| Formula | System | Functional | Remark | Result |
|---|---|---|---|---|
| organosilicate glass (SiCOH) with CH3/Si = 1 (Si₂₂C₂₂O₃₃H₆₆ model) | one CO molecule, deepest energy well in a single cell, centered 1 Å from the closest atom of the undisturbed matrix, with a closest contact of 2.65 Å between O and H | r²SCAN+rVV10 | not checked against measurements; the glass is a bond-switching model | solution energy (relative to the free gas, negative if bound) -0.26 eV; ZPE correction to the solution energy 0.03 eV |
| interstitially incorporated Cu in amorphous WO₃ | charge state +1, EF at midgap, averaged over the lowest-energy site of each cell | r²SCAN+rVV10 on r²SCAN geometries | not checked against measurements; a learned potential made the glass; the glass settled further in some cells | formation energy in the Cu-rich limit (bulk Cu reference) -1.11 eV; solution energy (atomic Cu reference) -5.24 eV |